Simulation summary

compound; space group; system; functional; result; expt.
Na2TeO4; Pbcn; -; r2SCAN; "mass per unit volume 4.34 g/cm³; energy above the lowest-energy combination of other phases -22 meV per atom; cohesive energy 3.81 eV/atom"; density = 4.28 g/cm³ (orthorhombic, measured density)
WMoO6; Pnma; -; HSE06; heat of formation -1.97 eV/atom; -
K3BiS3; P213; (301) surface plane; r2SCAN; surface energy 0.31 J/m^2; -
VMo; Pm-3m; -; RPA on RPBE's orbitals, for r²SCAN's lowest face; surface formation energy calculated within the random-phase approximation (RPA) 3.05 J/m^2; -
Ni4Cu2Be3Si3; I4/mmm; -; r2SCAN; V/N 10.1 Å³ per atom; -
BeSi4O9; C2; -; derived from a search for surface states (r²SCAN); semilocal Eg(surface)/Eg(bulk) 84 %; -
alpha-GaO(OH); -; (010) surface plane; band alignment in G0W0 (on r²SCAN's bands); "G0W0 ionization potential 9.43 eV; EA (G0W0, most stable surface) 2.99 eV"; -
Ti3O4; Pm-3m; -; r²SCAN+rVV10; magnetization M 0.00 μB/atom; -